DFT results

iron aluminum silicide (Fe3Al2Si4) (space group #63), (043) facet, ISPIN = 1 | r2SCAN | E_surf: 2.1 J/m2
intermetallic MnAl4 (space group #87) | r2SCAN | theoretical density: 3.65 g/cm3 | formation energy with respect to competing phases: 36 meV atom⁻¹ | E_coh: 3.67 eV atom⁻¹ | Fermi-level density of states: 0.44 per eV per atom; vs expt.: MnAl4 (phase not stated): density = 3.624 g/cm³ (X-ray)